DFT results

Formula	Space group	Case	Method	Remark	Result
CaGeO₃	I4₁/a, No. 88	point defect V_Ca, at (0.12, 0.0, 0.25), Wyckoff 16f, defect E_form minimized over allowed chemical potentials	r2SCAN with HSE06 band edges	further charges may be stable	defect formation energy with E_F halfway between the VBM and CBM 3.14 eV
ordered In₀.₁₂₅Ga₀.₈₇₅N	Cm, No. 8	point defect N_Ga, site 4b, x/a = 0.34, y/b = 0.25, z/c = 0.17	r2SCAN with HSE06 band edges	further charges may be stable	unpaired-electron count n_unp at a net charge of +2 0.00; unpaired-electron count n_unp at a net charge of +1 1; unpaired-electron count n_unp at a net charge of 0 0.00; unpaired-electron count n_unp at a net charge of -1 1
Ag0.9Cu0.1AlO2	R-3m	random alloy	r2SCAN	-	energy of mixing 4.3 meV/atom; ΔH_mix/[x(1 − x)] 0.190 eV per shared site; crystallographic density D_x 6.19 g/cm³; volume expansion relative to Vegard's rule 0.0 %
β-Ga₂O₃	-	C_O-Li_Ga associate	HSE06	C_O–Li_Ga(-2) has rearranged away from the named sites	association energy (positive if bound) for Fermi energy at the conduction band edge -1.05 eV
beta-Si₃N₄	P6₃/m, No. 176	point defect Se_N, Wyckoff 2c, x = 1/3, y = 2/3, z = 0.25, under growth conditions that most favour this defect	r2SCAN with HSE06 band edges	further charges may be stable	defect formation energy with E_F halfway between the VBM and CBM 4.57 eV
stibnite Sb₂S₃	Pnma, No. 62	point defect Al_Sb, 4c site (0.35, 0.25, 0.97)	r2SCAN+rVV10 with HSE06 band edges	further charges may be stable	transition level ε(0/-2) measured from the VBM 1.50 eV; transition level ε(0/-2) measured down from the CBM 0.32 eV
CsK2Sb	Fm-3m	O on Sb's site	r2SCAN+rVV10 with HSE06 band edges	-	PL band width W(300 K) for hole capture by the 0 state 0.33 eV
sinnerite (Cu₆As₄S₉)	-	point defect Ge_As, Wyckoff position 1a (0.26, 0.75, 1.0)	r2SCAN with HSE06 band edges	-	transition level ε(0/-1) measured from the VBM 0.04 eV; transition level ε(0/-1) measured down from the CBM 1.07 eV
CsSbH₂Cl₈	P1̄, No. 2	point defect Sbᵢ	r2SCAN+rVV10 with HSE06 band edges	further charges may be stable	PL band width W(300 K) for hole capture by the 0 state 0.47 eV
TiZr₃O (111) surface	Pm3̄m, No. 221	terminated by half a plane of O over Zr₃Ti	r2SCAN	-	half the trace of the surface stress tensor (tensile positive) 1.1 N/m
HfCr2	Fd-3m	(100) surface, ending in 2 Cr over Hf	r2SCAN	-	electron work function 4.12 eV
SiAsTe₃	R3̄, No. 148	point defect F_Te	HSE06	-	transition level ε(+1/-1) measured from the VBM 0.57 eV; transition level ε(+1/-1) measured down from the CBM 0.45 eV